Calculated properties

Crystal; System; Method; Remark; Reaction energy of the ligand's uptake [eV]
fluorinated α-Al₂O₃ (0001) surface with an F coverage of 10.2 nm⁻²; reaction Al(NMe2)* + F* + HNMe2(g) → Al(NMe2)2* + HF(g) at a top Al atom (originally bonded to 3 F and 3 O), rebuilt surface geometry, in-plane cell area 1.37 nm²; r2SCAN+rVV10; "not checked against measurements; the starting site has a lower form; the surface has many rebuilt forms, and lower ones may exist"; 0.57
amorphous HfO₂ with 6.7 F/nm²; reaction Hf(CH3)* + F* + CH4(g) → Hf(CH3)2* + HF(g) at a top Hf atom (originally bonded to 5 F and 1 O), 1.19 nm² surface cell; ωB97M-V//r2SCAN+rVV10; "not checked against measurements; a state may be metastable; one patch of a glass that a learned potential made; the surface is metastable, as it has a lower form"; 2.68
amorphous HfF₄; reaction Hf* + F* + SiCl4(g) → HfCl* + SiFCl3(g) at a top Hf atom (originally bonded to 6 F), 1.39 nm² surface cell; rev-vdW-DF2//r2SCAN+rVV10; "not checked against measurements; one site of one small amorphous model"; -0.26
(100) surface of HfF₄; reaction Hf(OCH3)3* + F* + Si(CH3)3(OCH3)(g) → Hf(OCH3)4* + SiF(CH3)3(g) at a top Hf atom (originally bonded to 6 F), 1.52 nm² surface cell; HSE06-D3(BJ)//r2SCAN+rVV10; "not checked against measurements; a state may be metastable"; 0.03